DFT results

Task: estimate the TM result for Al2B2P3Sb (space group R3m, no. 160).
Answer: volume 17.4 Å³ per atom